First-principles data

compound & symmetry & theory & result \\
\hline
BaSrZrTiO6 & F-43m & PBEsol & density 5.753 g cm⁻³; mean nearest-neighbor separation 2.157 Å; a 8.098 Å; mean Ba–neighbor distance (12 nearest neighbors) 2.864 Å; mean Sr–neighbor distance (12 nearest neighbors) 2.864 Å \\
Cs2Y2Cd2Te5Se & Amm2, No. 38 & PBE & density 5.078 g cm⁻³; mean nearest-neighbor separation 3.015 Å; a 11.68 Å; b lattice parameter 4.524 Å; unit-cell edge length c 17.15 Å; mean Se–neighbor distance (3 nearest neighbors) 2.828 Å \\
Pt3ZnSO5 & Pm, No. 6 & PBE & density 9.973 g cm⁻³; mean nearest-neighbor separation 2.043 Å; a 6.187 Å; b lattice parameter 3.307 Å; unit-cell edge length c 6.620 Å; lattice parameter β (conventional cell) 110.4 degrees \\
Ta6AuSb & Pm-3, No. 200 & PBE & density 15.90 g cm⁻³; mean nearest-neighbor separation 2.711 Å; a 5.274 Å; mean Sb–neighbor distance (12 nearest neighbors) 2.949 Å; mean Au–neighbor distance (12 nearest neighbors) 2.947 Å \\
NbW2Mo3S6Se6 & P-62m, No. 189 & rev-vdW-DF2 & density 6.768 g cm⁻³; mean nearest-neighbor separation 2.480 Å; a 5.655 Å; unit-cell edge length c 12.53 Å; mean W–neighbor distance (6 nearest neighbors) 2.425 Å; mean Nb–neighbor distance (6 nearest neighbors) 2.471 Å \\
KNa3Cu4Mo4N8 & I-4m2, No. 119 & PBE & density 4.600 g cm⁻³; mean nearest-neighbor separation 2.145 Å; a 7.269 Å; unit-cell edge length c 11.72 Å; mean K–neighbor distance (6 nearest neighbors) 2.876 Å; mean Na–neighbor distance (6 nearest neighbors) 2.734 Å \\
Ca3Ag3SbPAs & P-6, No. 174 & PBEsol & density 5.838 g cm⁻³; mean nearest-neighbor separation 2.790 Å; a 7.158 Å; unit-cell edge length c 4.304 Å; mean P–neighbor distance (9 nearest neighbors) 2.882 Å; mean Sb–neighbor distance (9 nearest neighbors) 3.012 Å \\
CdMgSe2 & Pmc21 & PBEsol & density 4.502 g cm⁻³; mean nearest-neighbor separation 2.586 Å; a 4.270 Å; b lattice parameter 7.353 Å; unit-cell edge length c 6.924 Å; mean Mg–neighbor distance (4 nearest neighbors) 2.570 Å \\